First-principles data

Formula; Symmetry; Case; Method; Computed lowest direct band-gap energy E_dir [eV]
NaSO2Br; P21/m; (0 1 0)-oriented surface, t_film = 11.0 Å; HSE06 hybrid DFT; 2.446